compound  space group  functional  V/N [Å³/atom]
PtAl$_7$F$_{24}$  P$\bar{1}$, no. 2  r2SCAN0  10.8
KBa$_{23}$Co$_7$O$_{36}$(NO$_4$)  C2, no. 5  HSE06  17.1